Calculated properties

PBEsol gives Sc2RuAg2 (space group I4/mmm, No. 139) a D_calc of 7.85 g/cm^3 and a density of states at the Fermi level of 0.50 per eV per atom.